With r2SCAN meta-GGA, we obtain for a W dopant on a Sc site (WSc) in ScCuGa₂ (#123) (1/8 substitution) a lattice constant a of 3.977 Å, a lattice constant c of 3.930 Å, a mean distance from the doped site to its 12 nearest neighbours of 2.754 Å and a change in volume per atom of -2.124 %.